Simulation summary

Formula & Symmetry & Case & Method & Remark & Result & expt. \\
\hline
RuCoIrSi6 & P3m1 & - & PBEsol & - & calculated electronic band gap 0.00 eV & - \\
HoOs2Pb2 & I4/mmm & - & PBEsol & - & crystal density 14.23 g/cm³; ⟨dNN⟩ 2.801 Å; lattice parameter along the a axis 4.416 Å; cell parameter along the c axis 11.49 Å; ⟨d⟩ from the Pb site to its 5 NNs 2.682 Å & - \\
Ti3TaCo12 & R-3m & +2.4% biaxial strain in the (0001) plane & optB86b-vdW & - & calculated electronic band gap 0.00 eV & - \\
CuAu-ordered Ga2PAs & - & - & RPBE & - & calculated minimum direct band gap 0.935 eV & GaP0.5As0.5 (alloy, F-43m): smallest direct gap 2.04 eV (polycrystal, 1e+17 carriers per cm³, 300 K, electroreflectance) \\
low-temperature 2H-BaMnO3 & - & +0.5% axial strain in the [0001] direction & PBEsol & - & magnetic moment 0.60 Bohr magnetons per atom & - \\
RuCuAl6 & P-6m2 & under an applied pressure of 2.5 GPa & PET-OMAD-S (machine-learned potential) & - & volume per atom 14.8 Å3/atom & - \\
Ga8P7As & F-43m & +0.75% equibiaxial strain in (111) & PBE & doubtful & avg. in-plane stress (+ = tension) 1.338 GPa & - \\
cubic LaAlO3 & - & - & r2SCAN+D3(BJ) & doubtful: it includes the strain energy of another functional's geometry & energy relative to the Cmcm phase -88.74 meV per atom & - \\
Mo4SSe7 & P3m1 & - & optB88-vdW & - & hole effective mass (harmonic mean over directions) 1.077 m₀ & - \\
Mn2Au & Cmcm & - & r2SCAN & - & magnetic moment 0.00 Bohr magnetons per atom & - \\
Li3Mn3O4F4 & C2/m & - & r2SCAN & - & magnetic moment 0.86 Bohr magnetons per atom & - \\
InC & Fm-3m & - & PBE & - & second-order elastic constant C44 53.64 GPa; Hill-averaged Poisson ratio 0.300; polycrystalline longitudinal elastic wave velocity vl 5.215 km s⁻¹; transverse elastic wave velocity in the polycrystal 2.785 km s⁻¹; θD from the mean sound velocity 382.0 K & - \\
CoAlO3 & R-3 & at 3 GPa & PBEsol & - & calculated minimum direct band gap 1.206 eV & - \\
BaCl2 & P-62m & - & PBE & - & K0 33 GPa & BaCl2 (Pnma): bulk modulus 47.2 GPa \\
FeCoF4 & Cmmm & -0.8% axial strain in the [010] direction & PBE & - & magnetic moment 0.22 Bohr magnetons per atom & - \\
Mg5S3Te2 & I-4m2 & - & PBE & - & electron effective mass m* 0.23 m₀ & - \\